When antimony on the tellurium site (Sb(Te)) (site 1 of 2) in monoclinic Sn₂SrTe₃ in C2/m, #12 (1 in 15) is calculated with PET-MAD-S 1.6 (machine-learned potential), the substitution energy is 1.1 eV.